Computed values

Calculations on trigonal CaGaGeH (P3m1, #156) (+2% equibiaxial strain in (0001)) with PET-OMAD-S (machine-learned potential) yield an energy relative to the unstrained cell of 6.049 meV/atom and a mean in-plane stress, positive in tension of 2.735 GPa.